DFT results

## GaAs, H interstitial neighboring a B atom occupying a Ga lattice site (H_i–B_Ga), defect charge 0, point group C3v
RPBE at r2SCAN's lattice results
length of the B–H bond at the defect center in a supercell of 64 lattice sites with single-k-point sampling: 1.244 Å

## the gas-phase dissociation GaMe(iBu)⁺ → Ga(iBu) + CH3⁺
ωB97M-V//ωB97X-D3(BJ) results
remark: not checked against measurements
D(0 K): 5.57 eV

## gas-phase dissociation Ti(OiPr)3 → Ti(OiPr)2 + OiPr
ωB97M-V//ωB97X-D3(BJ) results
remark: not checked against measurements
BDE at 0 K: 4.66 eV

## regular Si-Si bond with added H and NH2 near the interface of SiO2 on Si(001) (model 2), 1.9 Å deep in Si, measured from interface 1
r²SCAN results
remark: one site in one model; this method missed its lab check
d(Si-H), q = 0: 1.463 Å
harmonic Si-H stretch wavenumber, charge state 0: 2361 1/cm
anharmonic Si-H stretch wavenumber, charge state 0: 2310 1/cm
harmonic Si–D stretching frequency, charge state 0: 1699 1/cm
anharmonic ν(Si-D), q = 0: 1672 1/cm

## P21/c ZrO2 with 3.12% of the cations replaced by Sc and 3.12% by Ta, 0 GPa, Zr30ScTaO64 quasirandom supercell, single configuration
r²SCAN results
remark: not checked against measurements
mean electronic dielectric constant: 4.87

## gas-phase reaction In(OMe)3 → In(OMe)2 + OMe
ωB97M-V//PBE0-D3(BJ) results
remark: not checked against measurements
bond dissociation enthalpy at 298 K: 273.2 kJ mol⁻¹
Gibbs free energy of reaction at 298 K and 1 bar: 225 kJ mol⁻¹
Gibbs free energy of reaction at 500 K and 1 bar: 189 kJ mol⁻¹
Gibbs free energy of reaction at 700 K and 1 bar: 153 kJ mol⁻¹

## amorphous 1:4:1 indium-gallium-zinc oxide, O atom (bonded to 2 Ga and 1 Zn; to 3 Ga without the defect; 2.55 Å from the defect) at an O vacancy (charge +2; the missing O was bonded to 1 In and 2 Ga; nearest metals Ga at 1.7 Å, Ga at 2.1 Å, In at 2.8 Å, Zn at 3.0 Å and Ga at 3.4 Å)
LAK on r2SCAN geometries results
remark: such values missed their lab check; a learned potential made the glass
¹⁷O quadrupole coupling C_Q (eQV_zz/h): 4.24 MHz

## amorphous HfO2 film surface with an areal OH density of 6.7/nm², reaction Ru(tmm)(CO)3 → Ru(tmm)(CO)2* + CO (Ru(tmm)(CO)3 = tricarbonyl(trimethylenemethane)ruthenium) at a full inhibitor layer of acetylacetone (enol) (bound by Hacac + OH* → C5H7O2* + H2O; 3.3 per nm²), less one molecule per cell,, cell footprint 1.19 nm²
r2SCAN+rVV10 results
remark: not checked against measurements; one patch of a glass that a learned potential made
reaction energy before product desorption, relative to the separated reactants: 1.31 eV
net reaction energy with reactants and products at infinite separation: 1.18 eV

## interstitial Co impurity in hydrogenated silicon nitride dielectric (amorphous SiN:H, [H] = 20 at.%), q = +3, midgap Fermi level, mean over the most stable site in each supercell
r2SCAN+rVV10 on r2SCAN geometries results
remark: not checked against measurements; the glass is a bond-switching model; charge or spin leaves the guest in some cells; an electronic state is unsure
solution energy with respect to elemental bulk Co: 5.66 eV
E_sol (ref. free Co atom): 0.77 eV

## clean (110) surface of tungsten, reaction HfCp(NMe2)3 → C11H22HfN3* + H* (by C-H scission; HfCp(NMe2)3 = (cyclopentadienyl)tris(dimethylamido)hafnium) at a full inhibitor layer of 1,2,4-triazole (bound by triazole → C2H3N3*; 2.7 per nm²), less one molecule per cell,, 1.48 nm² supercell, gas pressure 10 Pa
transition-state theory on r2SCAN+rVV10 results
remark: not checked against measurements; with estimated vibrations
activation energy for reaction out of the adsorbed state from the Arrhenius equation at 250 °C: 0.61 eV
base-10 logarithm of the Arrhenius A factor for reaction from the adsorbed precursor state in s⁻¹ at 250 °C: 13.1
log10 of the forward rate constant from the adsorbed state (s⁻¹) at 250 °C: 7.2
log kb (base 10, backward reaction, s⁻¹) at 250 °C: -1.4
log10 of the reactive sticking probability at 250 °C: 0.0

## amorphous Si3N4 with 4.3 NH2 and 4.3 NH per 100 Å² of surface, (cyclopentadienyl)tris(dimethylamido)hafnium adsorbed on a full inhibitor layer of benzenethiol (bound by PhSH + NH2* → C6H5S* + NH3; 3.4 per nm²), less one molecule per cell,, cell footprint 1.16 nm²
transition-state theory on ωB97M-V//r2SCAN+rVV10 results
remark: not checked against measurements; one patch of a glass that a learned potential made; the slab has a lower form; with estimated vibrations
Arrhenius activation energy of molecular desorption at 250 °C: 0.88 eV
log10 of the molecular desorption rate constant in s⁻¹ at 150 °C: 8.7
log10 of the molecular desorption rate constant in s⁻¹ at 250 °C: 10.7
log10 of the molecular desorption rate constant in s⁻¹ at 350 °C: 12.0

## amorphous InGaZnO4, Zn atom (bonded to 4 O; 2.63 Å from the defect) at interstitial H (charge -1; as H on metal; nearest metals In at 1.9 Å, Ga at 2.0 Å, Zn at 2.6 Å, Ga at 3.1 Å and Zn at 3.4 Å)
r²SCAN results
remark: not checked against measurements; a learned potential made the glass; usually not the lowest form at this charge; without the cell's charged background, about 0.2 eV higher per unit of positive charge; with the core hole its sign may differ
initial-state contribution to the Zn 1s binding energy shift from the average over Zn atoms in the defect-free film: -0.26 eV
Zn 1s BE shift (initial state only, same atom, defective minus pristine): 0.06 eV

## p(2×2) asymmetric-dimer phase of bare Si(100), gain peak (mostly the umbrella of CH3 bonded to Si) in the infrared difference spectrum (after less before, reacting groups only, field normal to the surface, 20 cm-1 line width) of the step SiMe3(NMe2) → SiMe3* + NMe2*, cell covering 1.2 square nanometres
r2SCAN+rVV10 results
remark: the product may have lower forms
band position (harmonic approximation): 1248 1/cm

## hydroxylated bixbyite In2O3(111), with 3.4 bridging OH per nm², after replacing 1.1 OH per nm² by F, reaction OH(surface) + 1/2 F2(g) → F(surface) + 1/2 O2(g) + 1/2 H2(g), 1.78 nm² cell
rev-vdW-DF2//r2SCAN+rVV10 results
remark: not checked against measurements
average reaction energy from zero to this coverage: -0.66 eV

## CH2CCHCH* + O* → CHCHCCH* + OH* on Rh(111)
harmonic transition-state theory on optB88-vdW//rev-vdW-DF2 results
remark: the same calculation in rev-vdW-DF2 missed its lab check on barriers
log10(kf/s⁻¹) at 200 °C, per site at unit coverages: -1.6
log10(kf/s⁻¹) at 300 °C, per site at unit coverages: 1.0
log10(kf/s⁻¹) at 400 °C, per site at unit coverages: 2.8
300 °C reverse rate constant per site at unit coverages, log10(k/s⁻¹): 2.9

## Os2B3 (space group P6_3/mmc), cell and coordinates from the r²SCAN meta-GGA
LAK results
ballistic-limit conductance per cross-sectional area, current crossing the (0001) plane: 0.274 ×10¹⁵ S/m²
ballistic-limit conductance per cross-sectional area, current crossing the (10-10) plane: 0.479 ×10¹⁵ S/m²
ballistic-limit conductance per cross-sectional area, current crossing the (11-20) plane: 0.511 ×10¹⁵ S/m²
ballistic-limit conductance per cross-sectional area, current crossing the (10-11) plane: 0.478 ×10¹⁵ S/m²

## methyl-functionalized amorphous SiO2 (model of SiOCH) with 2.8 Si-CH3/nm² and 1.4 OH/nm², inhibitor layer of benzoic acid (bound by PhCOOH + OH* → C7H5O2* + H2O), cell footprint 1.45 nm²
rev-vdW-DF2//r2SCAN+rVV10 results
remark: r2SCAN+rVV10 missed its lab check on layers' densities and losses; another form might fill its gaps; one patch of a glass that a learned potential made; the slab may have a lower form; this layer may not form
reaction energy per added molecule from 0 to 0.7 per nm²: -0.04 eV
reaction energy per added molecule from 0.7 to 1.4 per nm²: 0.96 eV

## cubic rocksalt (B1) AlN with zinc and molybdenum substituting 12.5% and 4.17% of the cations, respectively, 0 GPa, Al40Zn6Mo2N48 quasirandom supercell, single configuration
LDA results
remark: not checked against measurements
unit-cell parameter a: 4.064 Å

## single H atom inserted into amorphous Pd80Si20, single-cell value, site of lowest energy, neighbors Pd (1.78 Å), Pd (1.81 Å), Pd (1.85 Å), Pd (1.87 Å)
r²SCAN results
remark: a learned potential made the glass
Bader atomic charge q(H): -0.08 e
approximate partial atomic volume of hydrogen: 3.7 Å³
Δr_max over all host atoms (found for Si): 0.10 Å

## In3AlAs4 (space group P-43m), Zn atom occupying an Al lattice site (Zn_Al), ordered alloy, chemical potentials referenced to the elemental phases
rev-vdW-DF2 with HSE06 band edges results
remark: not checked against measurements
formation energy ΔEf with the Fermi level at the center of the bandgap: 0.93 eV
favoured charge state with the Fermi energy at the middle of the band gap: -1 e

## AlN, Ge atom occupying a N lattice site (Ge_N), charge +1, spin 1, about Cs symmetry, nucleus: Ge with 4 Al at 2.28 to 2.42 Å, part of the defect and with the most spin
r2SCAN on HSE06 geometries results
⁷³Ge NQCC (eQV_zz/h): 139 MHz
integrated spin magnetization in the atom's Voronoi volume: 0.915 electrons

## the reaction Mo(PF2)2(PF3)2* → Mo(PF2)(PF3)2* + PF2* on Mo(110)
rev-vdW-DF2 results
remark: this method missed its lab check; an earlier saddle may be higher
transition-state energy relative to the adsorbed reactant: 0.60 eV

## ZrO2 (space group Pca2_1), Na interstitial (Na_i), dopant-favourable growth limit, μ_Na − μ_Na(elemental) = -0.15 eV
r2SCAN with HSE06 band edges results
remark: a lower state may be missing; not checked against measurements
formation energy (charge +1, Fermi level at VBM): -0.82 eV
formation energy ΔEf with the Fermi level at the center of the bandgap: 1.93 eV

## C2F5⁺ + CH2OH + 2e⁻ channel in electron ionization of gas-phase C2F5CH2OH, parent molecule: 2,2,3,3,3-pentafluoro-1-propanol
r2SCAN-D4//ωB97X-D3(BJ) results
reaction threshold energy from thermochemistry at 0 K: 12.87 eV

## wurtzite Al0.67Sc0.33N with 8.33% Ca and 8.33% Si on the cation sublattice, σ = 0, monodomain, single SQS configuration, Al24Sc16Si4Ca4N48
LDA results
remark: the same calculation in r2SCAN+rVV10 missed its lab check
d33: 41.5 pm/V
d31: -14.8 pm/V
d15: -3.0 pm/V
piezoelectric strain coefficient d33,f of a laterally clamped film, along c: 17.62 pm/V

## the gas-phase reaction Ru(tmm)(CO)2 + Si(CH3)(OSiH3)3 → Ru(Si(OSiH3)3)(CH3)(tmm)(CO)2, second reactant: a molecular model of a methyl; surface modeled: a low-k organosilicate; tmm: trimethylenemethane
PW6B95-D3(BJ)//ωB97X-D3(BJ) results
remark: not checked against measurements
enthalpic barrier at 298 K from infinitely separated reactants along the singlet reaction path: 26.2 kJ mol⁻¹

## atomic N adsorbed on Si0.5Ge0.5(100)-(2×1), with one H on each dimer atom, coverage 0.82 per nm²
rev-vdW-DF2//r2SCAN+rVV10 results
remark: not checked against measurements; one random arrangement of the alloy; at best metastable, as a reacted form is lower in r2SCAN+rVV10; a bond of the surface opens
ΔE_ads (negative means binding): -4.55 eV
adsorption energy referenced to half a gas-phase N2 molecule: 0.60 eV

## thermal ALD of TaSi2 on Si-terminated TaSi2(10-12) from TaCl5, then SiH4, doses: 10 Pa for 2 s then 100 Pa for 10 s, with 5 s purges
a mean-field microkinetic model on rev-vdW-DF2 (worse than guessing on published processes) results
remark: this model missed its lab check; some by-products' volatility is assumed; saturation is unsure, as dense layers rebuild the surface; rests on which adsorbates are assumed to crowd each other; a dose's limit may be the assumed depth at some temperatures
onset temperature of the ALD window in a scan from 50 to 400 °C: 275 °C
upper temperature limit of the ALD window (scanned from 50 to 400 °C): 400 °C

## Ir(Me-amd)(CO) adsorbed on Ir(111), Me-amd: N,N'-dimethylacetamidinate
RPBE//rev-vdW-DF2 results
remark: the same calculation in rev-vdW-DF2 missed its lab check
formation energy (reference states: Ir(s), CH4(g), NH3(g), H2O(g), H2(g)): 7.42 eV

## the aqueous cleavage of the Ge-Si bond of Ge(GeH3)2(OH)-SiH3 (a cluster model of SiGe) by F⁻, 3 further explicit waters, etchant at 1 mol/L, direct path with no adduct
ωB97M-V/SMD//B3LYP-D4 results
remark: this method missed its lab check; ωB97M-V's barriers for Ge and SiGe are far above those from measured etch rates
ΔG‡ component at 25 °C from the electronic energy in vacuum: 25.2 kJ mol⁻¹
continuum solvation contribution to the Gibbs energy of activation at 25 °C: 62.5 kJ mol⁻¹
zero-point vibrational energy (ZPVE) contribution to the Gibbs energy of activation at 25 °C: -5.7 kJ mol⁻¹
thermal enthalpy correction to ΔG‡ (excluding ZPE) at 25 °C: -2.1 kJ mol⁻¹
entropic contribution (−TΔS‡) to the Gibbs free energy of activation at 25 °C: 60.9 kJ mol⁻¹

## A-La2O3, Hf atom occupying a La lattice site (Hf_La), lowest formation energy configuration for each q
r²SCAN results
remark: not checked against measurements
lowest principal value of the elastic dipole tensor for q = +1, EF = E_VBM (positive = expansive): -7.4 eV
middle of the three eigenvalues of the elastic dipole P, charge state q = +1, Fermi level pinned at the VBM, P > 0 for expansion: -7.4 eV
largest eigenvalue of the defect force-dipole tensor at charge +1, with the Fermi level at the valence band edge (positive when the defect expands the lattice): 2.6 eV

## gallium zinc oxide (amorphous, 1 Ga per 5 Zn), O atom (bonded to 1 Ga and 3 Zn; 3.14 Å from the defect) at interstitial H (charge -1; as H on metal; nearest metals Zn at 1.6 Å, Zn at 1.7 Å, Zn at 2.2 Å, Zn at 2.8 Å and Zn at 3.2 Å)
r²SCAN results
remark: not checked against measurements; a learned potential made the glass; usually not the lowest form at this charge; includes a lasting rearrangement of the glass; without the cell's charged background, about 0.2 eV higher per unit of positive charge; with the core hole its sign may differ
initial-state contribution to the O 1s binding energy shift from the average over O atoms in the defect-free film: -0.34 eV
O 1s BE shift (initial state only, same atom, defective minus pristine): -0.09 eV